amorphous In-Ga oxide (In:Ga = 1:5), In atom (bonded to 5 O and 1 H; to 5 O without the defect; 2.01 Å from the defect) at an O vacancy holding one H (charge -1; as H on metal; the missing O was bonded to 1 In and 2 Ga; nearest metals Ga at 1.6 Å, In at 1.7 Å, Ga at 2.2 Å, Ga at 3.3 Å and In at 3.4 Å) by HSE06 on r2SCAN geometries (remark: such values missed their lab check, which had only other elements; a learned potential made the glass; metals trap two of the electrons, and in HSE06 such forms are almost never as stable as charge +1; includes a lasting rearrangement of the glass) → quadrupole coupling C_Q of ¹¹⁵In 63 MHz